Computed values

According to HSE06@PBE, NaKGeAs₂ (C2) has a computed energy band gap of 1.4 eV.

At the GGA-PBEsol level, beta-Ag2Te (P21/c) shows a computed energy band gap of 0.0 eV. Experiment gives it a band gap of 0.06 eV.

According to PBE0@PBE, the (10-10) face of ordered ZnS₀.₅Se₀.₅ (P6₃mc) (10.1 Å thin film) has a computed energy band gap of 3.5 eV.

At the r²SCAN level, the (010) surface of Ag2S (Cmcm) (3.5 Å film) shows a computed energy band gap of 2.7 eV. In experiments on bulk Ag2S (P21/c), the band gap is 0.9 eV (300 K).